First-principles data

According to DFT (PBEsol), the (110) facet of Fe3Ni2 (space group I4/mmm) (film thickness 7.1 Å) has a vacuum work function of 4.59 eV.
At the WC level, a sheet of ZrTe2 (zirconium ditelluride) (space group P-3m1) (3 ML) shows a vacuum work function of 4.98 eV.
At the DFT (PBEsol) level, the (100) facet of PtPdGeSi (space group Pmn2_1) (film thickness 3.6 Å) shows a vacuum work function of 4.81 eV.
At the r2SCAN meta-GGA level, the (001) surface of eta-AuSn4 (space group Ccce) (9.8 Å film) shows a vacuum work function of 4.43 eV.
At the RPBE level, the (100) facet of BaAl4 (space group I4/mmm) (film thickness 9.2 Å) shows a vacuum work function of 3.40 eV.
According to DFT (PBE), the (010) surface of Nb2AsP (space group Imm2) (6.8 Å film) has a vacuum work function of 4.39 eV.
At the PW91 level, the (001) facet of epsilon-FeSi-type nickel monosilicide (film thickness 9.0 Å) shows a vacuum work function of 4.63 eV. When NiSi (Pnma) is measured, the work function is 4.82 eV.
At the r2SCAN meta-GGA level, the (001) facet of TiGeSi (space group C2/c) (film thickness 10.9 Å) shows a vacuum work function of 3.98 eV.
At the DFT (PBEsol) level, a (001) film of CoRu (film thickness ~12 Å) shows a vacuum work function of 5.15 eV.
According to optB88-vdW, a sheet of Ge4H (with F for the outermost H) has a vacuum work function of 7.15 eV.
At the r²SCAN+rVV10 level, the (001) facet of nisbite (nickel diantimonide) (film thickness 7.8 Å) shows a vacuum work function of 4.80 eV.
At the DFT (PBEsol) level, a (010) film of W2GeSi3 (~12 Å slab cut parallel to the {110} planes of the tetragonal parent structure) shows a vacuum work function of 4.47 eV.
At the PW91 level, the (101) facet of φ-AgIn2 (film thickness 6.6 Å) shows a vacuum work function of 3.83 eV.
According to DFT (PBE), a (100) film of Pd2Ni3 (slab thickness ca. 7 Å, Miller indices {211} referred to the underlying cubic lattice) has a vacuum work function of 4.75 eV.
At the BLYP level, the (001) facet of β-tin silicon (space group I4_1/amd) (film thickness 7.9 Å) shows a vacuum work function of 4.13 eV. In experiments on Si (Fd-3m), the work function is 4.8 eV (single crystal, (001) face, clean 2x1 reconstructed surface, doping below 1e18 cm-3, photoemission yield spectroscopy).
According to rev-vdW-DF2, a sheet of TaNbS2Se2 (space group Cm) (1 monolayer) has a vacuum work function of 5.94 eV.